Calculated properties

With MS1, we obtain for Ge₇N₁₆Si [R3̄] (remark: doubtful: it includes the strain energy of another functional's geometry) an energy of mixing ΔE_mix (reference states: SiN₂ and GeN₂, both in space group Pa3̄) of 6.798 meV per atom.
Calculations on GeN₄Si [P2₁/c] with DFT (PBEsol) yield an energy of mixing ΔE_mix (reference states: SiN₂ and GeN₂, both in space group Pa3̄) of 13.22 meV per atom.